Simulation summary

When Al3Pt2Rh in P4/mmm is calculated with r2SCAN, the density of states within about 0.2 eV of the Fermi level is 0.357 states/eV per atom.
We ran vdW-DF-C09 on a (100) thin film of GaSb (≈14 Å thick, Sb → Bi substitution at the outermost Sb sites) and found that its density of states within about 0.2 eV of the Fermi level is 0.417 states/eV per atom.